Computed values

* BiTaO4 in Cm: r2SCAN shifted to the HSE06 gap long-wavelength index of refraction 2.14, ε_inf 4.57, RI at 589 nm 2.20, long-wavelength birefringence 0.040, birefringence value (Δn) at λ = 589 nm 0.045, Abbe number (ν_d) 26
* C₁₆H₁₃NO₃S in P1̄, #2: r2SCAN+rVV10 shifted to the HSE06 gap long-wavelength index of refraction 1.82, ε_inf 3.32, RI at 589 nm 1.88, long-wavelength birefringence 0.419, birefringence value (Δn) at λ = 589 nm 0.487, Abbe number (ν_d) 18
* C₈H₈Cu₃I₃N₆S in P1̄, #2: r2SCAN+rVV10 shifted to the HSE06 gap long-wavelength index of refraction 1.97, ε_inf 3.90, RI at 589 nm 2.04, long-wavelength birefringence 0.239, birefringence value (Δn) at λ = 589 nm 0.267, Abbe number (ν_d) 20
* Cl6 Cs1 Pu1 Sr1 in P3̄1c, #163: r2SCAN+rVV10 shifted to the HSE06 gap long-wavelength index of refraction 1.56, ε_inf 2.43, RI at 589 nm 1.58, long-wavelength birefringence 0.018, birefringence value (Δn) at λ = 589 nm 0.019, Abbe number (ν_d) 56